MgLi<sub>2</sub>SbS<sub>4</sub> (I-42m)
functional: PET-OMat-S (machine-learned potential)
bulk modulus: 36 GPa